Simulation summary

We ran r2SCAN on rhenium impurity at the CSL Σ5 (310)[001] symmetric tilt boundary in fcc copper (solute coverage of one atom per 0.81 nm²) (remark: only its sign was checked against measurements) and found that its solute-induced change in the work of separation per solute atom in the Rice-Wang model, lowest-energy site on either fracture surface (negative = embrittling) is 0.08 eV and its work of separation with solute minus that without, per area (solute at the most stable site of either fracture surface) is 0.02 J/m².